PBEsol+SOC predicts that a neutral aluminum vacancy in InGa2AlO6 (indium gallium aluminum oxide) in R-3 (40-atom host supercell) has a net spin magnetic moment per cell of 2.999 Bohr magnetons, a largest on-site spin moment of 0.255 Bohr magnetons and a magnitude of the largest atomic orbital magnetic moment of 0.001 Bohr magnetons.

rVV10 predicts that a neutral molybdenum-on-selenium antisite (site 4 of 4) in Mo4SSe4Te3 in Cm (24-atom host supercell) has a net spin magnetic moment per cell of 2 Bohr magnetons and a largest on-site spin moment of 1.544 Bohr magnetons.

PBEsol gives a neutral barium self-interstitial in BaPbOsO6 (barium lead osmium oxide) in P312 (27-atom host supercell) a net spin magnetic moment per cell of 1.999 Bohr magnetons and a largest on-site spin moment of 0.436 Bohr magnetons.

LDA gives ScIn5CN5 in P1 (far pair) (remark: doubtful: the moment doesn't fit the electron count, so bands are partly filled on this k-mesh) a net spin magnetic moment per cell of 1.45 Bohr magnetons and a largest on-site spin moment of 0.367 Bohr magnetons.

r2SCAN+D3(BJ) gives a neutral magnesium vacancy in Mg2GeO4 in Pbam (28-atom host supercell) a net spin magnetic moment per cell of 2 Bohr magnetons and a largest on-site spin moment of 0.546 Bohr magnetons.

LDA predicts that a neutral thallium self-interstitial in TlMnAlF6 (thallium manganese aluminum fluoride) in P312 (27-atom host supercell) has a net spin magnetic moment per cell of 14 Bohr magnetons and a largest on-site spin moment of 4.838 Bohr magnetons.

PBEsol gives a neutral V vacancy in NiV2O6 in C2/c (36-atom cell) (remark: doubtful: the cell isn't fully relaxed) a net spin magnetic moment per cell of 7 Bohr magnetons and a largest on-site spin moment of 1.524 Bohr magnetons.

vdW-DF2 predicts that a tantalum substitutional on strontium in rock salt SrO in Fm-3m (1-in-16 replacement) (remark: doubtful: the cell isn't fully relaxed) has a net spin magnetic moment per cell of 2.618 Bohr magnetons and a largest on-site spin moment of 1.143 Bohr magnetons.

r2SCAN+rVV10 gives an iron substitutional on indium (site 3 of 3) in In6NPAs4 in C2 (1-in-24 replacement) (remark: doubtful: the moment doesn't fit the electron count, so bands are partly filled on this k-mesh) a net spin magnetic moment per cell of 4.75 Bohr magnetons and a largest on-site spin moment of 3.467 Bohr magnetons.

PBEsol predicts that Sn substituting for Ga in AgZn2GaSe4 in Pm (1 in 4) (remark: doubtful: the moment doesn't fit the electron count, so bands are partly filled on this k-mesh) has a net spin magnetic moment per cell of 0.853 Bohr magnetons and a largest on-site spin moment of 0.130 Bohr magnetons.

WC gives a cobalt substitutional on tin in cubic BaSnO3 (1-in-8 replacement) a net spin magnetic moment per cell of 5 Bohr magnetons and a largest on-site spin moment of 3.008 Bohr magnetons.

HSE06 predicts that the neutral oxygen interstitial in MnNi14As (manganese nickel arsenide) in P4/mmm (32-atom host supercell) has a net spin magnetic moment per cell of 30.4 Bohr magnetons and a largest on-site spin moment of 3.995 Bohr magnetons.

WC predicts that a neutral germanium vacancy in HfGeO4 in P4/nbm (48-atom host supercell) (remark: doubtful: the moment doesn't fit the electron count, so bands are partly filled on this k-mesh) has a net spin magnetic moment per cell of 1.223 Bohr magnetons and a largest on-site spin moment of 0.250 Bohr magnetons.

PBEsol gives a neutral carbon self-interstitial in Hf4Cr2CN5 in P-3m1 (48-atom host supercell) (remark: doubtful) a net spin magnetic moment per cell of 13.51 Bohr magnetons.

r²SCAN gives a neutral Al-on-As antisite (site 5 of 7) in InGa4Al2As7 in R3m (42-atom cell) (remark: doubtful: the moment doesn't fit the electron count, so bands are partly filled on this k-mesh) a net spin magnetic moment per cell of 1 Bohr magnetons and a largest on-site spin moment of 0.125 Bohr magnetons.

r²SCAN predicts that Sr substituting for Cs in Cs2NaInH6 in Fm-3m (1 in 8) (remark: doubtful) has a net spin magnetic moment per cell of 0.249 Bohr magnetons and a largest on-site spin moment of 0.007 Bohr magnetons.

r2SCAN+D4 gives a tellurium substitutional on chlorine in Cs4HClBr2 in P2/m (1-in-4 replacement) a net spin magnetic moment per cell of 1 Bohr magnetons and a largest on-site spin moment of 0.783 Bohr magnetons.

EV93 gives a titanium substitutional on lutetium in Lu3Al5O12 (lutetium aluminum oxide) in Ia-3d (1-in-12 replacement) a net spin magnetic moment per cell of 0.994 Bohr magnetons and a largest on-site spin moment of 0.903 Bohr magnetons.

r²SCAN predicts that a neutral bismuth vacancy in LaBiO3 (lanthanum bismuth oxide) in R-3 (30-atom host supercell) has a net spin magnetic moment per cell of 1 Bohr magnetons and a largest on-site spin moment of 0.166 Bohr magnetons.

r2SCAN+rVV10 predicts that an iron substitutional on nickel (site 2 of 2) in α-NiMoO4 (1-in-4 replacement) has a net spin magnetic moment per cell of 10 Bohr magnetons and a largest on-site spin moment of 3.557 Bohr magnetons.

HSE06 predicts that the neutral hydrogen interstitial in antiperovskite Co3PdN (35-atom host supercell) (remark: doubtful: the cells may be in different spin or electronic states, so their differences needn't come from the stated change) has a net spin magnetic moment per cell of 41.04 Bohr magnetons and a largest on-site spin moment of 2.019 Bohr magnetons.

r2SCAN+D3(BJ)-ATM predicts that a lutetium substitutional on calcium in CaPtF6 (calcium platinum fluoride) in R-3 (1-in-4 replacement) has a net spin magnetic moment per cell of 1 Bohr magnetons and a largest on-site spin moment of 0.215 Bohr magnetons.

r²SCAN gives a manganese substitutional on indium in zinc blende InAs (dopant: Mn, 12.5%) a net spin magnetic moment per cell of 4 Bohr magnetons and a largest on-site spin moment of 4.099 Bohr magnetons.

TM gives a neutral Br vacancy (2-fold site) in RbTaSBr4 in C2 (28-atom cell) a net spin magnetic moment per cell of 0.973 Bohr magnetons and a largest on-site spin moment of 0.457 Bohr magnetons.